freestanding HfO2 membrane with (111) faces and 5 cation layers, derived from the polar oIII polymorph (Pca2_1), polarized along c, with Cl⁻ and H⁺ adsorbed on the positive and negative surfaces respectively, each at a coverage of 1 per 45 Å² by r²SCAN+rVV10 (remark: not checked against measurements) → mean bond length ⟨d⟩ between OH and its 2 cation neighbours on the face with negative bound charge 2.19 Å, mean Bader charge of μ_2-OH on the face at the negative end of the polarization -0.70 e
isolated slab with 3 metal-atom layers built from bulk P21/c Hf0.5Zr0.5O2 in the (111) orientation, Hf and Zr on alternating planes, each surface covered with 4 H2O per 49 Å² cell by r²SCAN+rVV10 (remark: not checked against measurements; sensitive to the arrangement of H) → mean bond distance of OH bridging 2 cations on the side with the lower vacuum level 2.15 Å, avg. Bader charge of 2-fold cation-coordinated OH on the slab face with lower E_vac -0.69 e, average bond length of H2O bonded to 1 cation on the surface with the lower vacuum level 2.37 Å, mean Bader charge on H2O coordinated to 1 cation on the lower-vacuum-level side 0.01 e
a free-standing (-111) film of 5 cation layers cut from monoclinic (P21/c) ZrO2, with 4 H2O taken up on each face per 44 Å² cell by r²SCAN+rVV10 (remark: not checked against measurements) → ⟨M–OH⟩ bond length for surface OH shared by 2 metal centers 2.21 Å, Bader group charge averaged over surface OH species with 2-fold cation coordination -0.70 e, mean q_Bader of H2O at the surface (cation coordination number 0) -0.02 e, average metal–H2O bond length of surface μ_1-H2O 2.37 Å, mean QTAIM charge of surface H2O with 1 nearest-neighbour cation 0.00 e